amorphous HfO2 with 6.7 F per nm², reaction Hf(MeCp)2Me(OMe) → Hf(MeCp)2(OMe)* + Me* (Hf(MeCp)2Me(OMe) = methoxo(methyl)bis(methylcyclopentadienyl)hafnium), 1.19 nm² cell / ωB97M-V//r2SCAN+rVV10 (remark: r2SCAN+rVV10 missed its lab check on barriers; a lower path may exist; crowded by its periodic images; one patch of a glass that a learned potential made; the slab has a lower form) / activation barrier (from the adsorbed state) 1.13 eV / transition-state energy (relative to the separated reactants) -1.06 eV